Computed values

According to DFT (r2SCAN), orthorhombic AlCoW8 in Cmmm has a crystallographic density Dx of 16.91 g/cm³, an energy relative to competing phases of 119 meV atom⁻¹, a cohesive energy per atom of 7.20 eV atom⁻¹ and a DOS at the Fermi level of 0.29 per eV per atom.
At the r2SCAN+rVV10 level, triclinic VAl19Te10S20 in P1 shows a modulus of rigidity of 22 GPa and an elastic modulus (E) of 55 GPa.